Simulation summary

| formula | symmetry | theory | result |
|---|---|---|---|
| Ti$_{2}$NbIn | P4/mmm, No. 123 | DFT (r2SCAN) | interband imaginary permittivity ε″ at 0.5 eV 49; interband imaginary permittivity ε″ at 0.75 eV 32; interband imaginary permittivity ε″ at 1 eV 32; interband imaginary permittivity ε″ at 1.25 eV 21; interband imaginary permittivity ε″ at 1.5 eV 22; interband imaginary permittivity ε″ at 2 eV 25 |
| Sc6ZnP2S3 | C2/m | DFT (r2SCAN) | interband imaginary permittivity ε″ at 0.5 eV 52; interband imaginary permittivity ε″ at 0.75 eV 32; interband imaginary permittivity ε″ at 1 eV 27; interband imaginary permittivity ε″ at 1.25 eV 20; interband imaginary permittivity ε″ at 1.5 eV 14; interband imaginary permittivity ε″ at 2 eV 8.3 |
| Mg$_{6}$Ag$_{2}$Al | Immm, No. 71 | DFT (r2SCAN) | interband imaginary permittivity ε″ at 0.5 eV 156; interband imaginary permittivity ε″ at 0.75 eV 96; interband imaginary permittivity ε″ at 1 eV 72; interband imaginary permittivity ε″ at 1.25 eV 51; interband imaginary permittivity ε″ at 1.5 eV 33; interband imaginary permittivity ε″ at 2 eV 16 |
| MgPd$_{5}$Ga$_{2}$ | I4/mmm, No. 139 | DFT (r2SCAN) | interband imaginary permittivity ε″ at 0.5 eV 70; interband imaginary permittivity ε″ at 0.75 eV 66; interband imaginary permittivity ε″ at 1 eV 60; interband imaginary permittivity ε″ at 1.25 eV 50; interband imaginary permittivity ε″ at 1.5 eV 42; interband imaginary permittivity ε″ at 2 eV 23 |
| CeMgGa | P-62m | DFT (r2SCAN) | interband imaginary permittivity ε″ at 3 eV 10; interband imaginary permittivity ε″ at 5 eV 8.0 |
| Mg5Ag2Ga2 | C2/m | DFT (r2SCAN) | interband imaginary permittivity ε″ at 0.5 eV 81; interband imaginary permittivity ε″ at 0.75 eV 70; interband imaginary permittivity ε″ at 1 eV 54; interband imaginary permittivity ε″ at 1.25 eV 48; interband imaginary permittivity ε″ at 1.5 eV 36; interband imaginary permittivity ε″ at 2 eV 29 |
| Ni$_{2}$CuZn$_{6}$ | P$\bar{3}$m1, No. 164 | DFT (r2SCAN) | interband imaginary permittivity ε″ at 0.5 eV 46; interband imaginary permittivity ε″ at 0.75 eV 20; interband imaginary permittivity ε″ at 1 eV 10; interband imaginary permittivity ε″ at 1.25 eV 6.5; interband imaginary permittivity ε″ at 1.5 eV 7.2; interband imaginary permittivity ε″ at 2 eV 7.6 |
| Mg6Rh5Ag | Cmmm | DFT (r2SCAN) | interband imaginary permittivity ε″ at 0.5 eV 58; interband imaginary permittivity ε″ at 0.75 eV 32; interband imaginary permittivity ε″ at 1 eV 22; interband imaginary permittivity ε″ at 1.25 eV 20; interband imaginary permittivity ε″ at 1.5 eV 20; interband imaginary permittivity ε″ at 2 eV 16 |
| MgHf$_{3}$N$_{4}$ | Pm$\bar{3}$m, No. 221 | DFT (r2SCAN) | interband imaginary permittivity ε″ at 0.5 eV 1.1; interband imaginary permittivity ε″ at 0.75 eV 0.41; interband imaginary permittivity ε″ at 1 eV 0.27; interband imaginary permittivity ε″ at 1.25 eV 0.23; interband imaginary permittivity ε″ at 1.5 eV 0.24; interband imaginary permittivity ε″ at 2 eV 2.9 |
| CeRh$_{3}$ | Pm$\bar{3}$m, No. 221 | DFT (r2SCAN) | interband imaginary permittivity ε″ at 3 eV 23; interband imaginary permittivity ε″ at 5 eV 20 |
| Sc$_{4}$PdGa$_{3}$ | P4/mmm, No. 123 | DFT (r2SCAN) | interband imaginary permittivity ε″ at 3 eV 13; interband imaginary permittivity ε″ at 5 eV 10 |
| LaNi$_{2}$GaAs | P4/nmm, No. 129 | DFT (r2SCAN) | interband imaginary permittivity ε″ at 3 eV 10; interband imaginary permittivity ε″ at 5 eV 8.6 |
| TiTa3Ir4 | P4/mmm | DFT (r2SCAN) | interband imaginary permittivity ε″ at 0.5 eV 78; interband imaginary permittivity ε″ at 0.75 eV 37; interband imaginary permittivity ε″ at 1 eV 16; interband imaginary permittivity ε″ at 1.25 eV 8.9; interband imaginary permittivity ε″ at 1.5 eV 9.2; interband imaginary permittivity ε″ at 2 eV 18 |
| MgZrPd$_{2}$Bi$_{2}$ | I$\bar{4}$2d, No. 122 | DFT (r2SCAN) | interband imaginary permittivity ε″ at 0.5 eV 14; interband imaginary permittivity ε″ at 0.75 eV 13; interband imaginary permittivity ε″ at 1 eV 12; interband imaginary permittivity ε″ at 1.25 eV 15; interband imaginary permittivity ε″ at 1.5 eV 18; interband imaginary permittivity ε″ at 2 eV 21 |
| Fe$_{2}$Co$_{2}$Pt$_{3}$ | Cmmm, No. 65 | DFT (r2SCAN) | interband imaginary permittivity ε″ at 0.5 eV 42; interband imaginary permittivity ε″ at 0.75 eV 42; interband imaginary permittivity ε″ at 1 eV 42; interband imaginary permittivity ε″ at 1.25 eV 40; interband imaginary permittivity ε″ at 1.5 eV 35; interband imaginary permittivity ε″ at 2 eV 30 |
| YMgPtCu | F-43m | DFT (r2SCAN) | interband imaginary permittivity ε″ at 0.5 eV 62; interband imaginary permittivity ε″ at 0.75 eV 56; interband imaginary permittivity ε″ at 1 eV 17; interband imaginary permittivity ε″ at 1.25 eV 9.4; interband imaginary permittivity ε″ at 1.5 eV 7.5; interband imaginary permittivity ε″ at 2 eV 5.8 |
| Y$_{2}$Sc$_{2}$Sn$_{2}$C | I4/mmm, No. 139 | DFT (r2SCAN) | interband imaginary permittivity ε″ at 3 eV 9.6; interband imaginary permittivity ε″ at 5 eV 7.8 |
| Pd | - | DFT (r2SCAN) | interband imaginary permittivity ε″ at 3 eV 8.7; interband imaginary permittivity ε″ at 5 eV 5.0 |
| La8Ir3PtTe4 | R-3m | r2SCAN+rVV10 | interband imaginary permittivity ε″ at 0.5 eV 8.2; interband imaginary permittivity ε″ at 0.75 eV 8.6; interband imaginary permittivity ε″ at 1 eV 8.4; interband imaginary permittivity ε″ at 1.25 eV 8.9; interband imaginary permittivity ε″ at 1.5 eV 6.5; interband imaginary permittivity ε″ at 2 eV 5.8 |
| BaPd$_{2}$Ga | P6$_{3}$/mmc, No. 194 | DFT (r2SCAN) | interband imaginary permittivity ε″ at 3 eV 6.4; interband imaginary permittivity ε″ at 5 eV 4.6 |
| Cs$_{2}$Pd$_{2}$ThTe$_{4}$ | C2/m, No. 12 | r2SCAN+rVV10 | interband imaginary permittivity ε″ at 3 eV 6.0; interband imaginary permittivity ε″ at 5 eV 6.2 |
| V$_{2}$Ir$_{9}$Pt | P4/mmm, No. 123 | DFT (r2SCAN) | interband imaginary permittivity ε″ at 3 eV 24; interband imaginary permittivity ε″ at 5 eV 8.3 |
| Nd2CuO4-type La$_{2}$PdO$_{4}$ | - | DFT (r2SCAN) | interband imaginary permittivity ε″ at 3 eV 0.96; interband imaginary permittivity ε″ at 5 eV 3.2 |
| Zr4C2BiAs | P-6m2 | DFT (r2SCAN) | interband imaginary permittivity ε″ at 3 eV 11; interband imaginary permittivity ε″ at 5 eV 9.5 |